First-principles data

| crystal | case | method | H-O internuclear distance for the bond formed in going from reactants to products [Å] | Mayer bond order of the H–O bond formed in the reaction |
|---|---|---|---|---|
| intermediate of the gas-phase silylation Ir(hfac)(CO)2 + SiH4 → Ir(SiH3)(CO)2 + Hhfac | singlet, whose only reacting bonds are the old Ir-O and the new Ir-Si; Hhfac: hexafluoroacetylacetone (enol), hfac: hexafluoroacetylacetonate | ωB97X-D3(BJ) | 2.58 | 0.00 |